At the r2SCAN+rVV10 level, the reaction O-H* + B(OiPr)3 → O-B(OiPr)2* + iPrOH (first ligand exchange) on α-cristobalite SiO2(101) surface with 4.9 single silanol groups/nm² (lateral cell size 1.63 nm²) (remark: not checked against measurements) shows a reactant E_ad (negative for exothermic adsorption) of -1.08 eV, an overall reaction energy ΔE (isolated reactants → isolated products) of -0.56 eV, a net energy change for adsorption plus surface reaction, starting from separated reactants and excluding product desorption of -1.23 eV and a desorption energy of the gas-phase product of 0.67 eV.

According to HSE06-D3(BJ)//r2SCAN+rVV10, the reaction Zr(NEtMe)4 → Zr(NEtMe)3* + NEtMe* (dissociative adsorption) on bare Si(100)-p(2×2) with asymmetric dimers (lateral cell size 1.18 nm²) (remark: not checked against measurements) has a reactant E_ad (negative for exothermic adsorption) of -4.44 eV, an energy of reaction from isolated reactants to product of -3.37 eV and a ΔE from the isolated reactants to the product at the lowest-energy site found of -5.52 eV.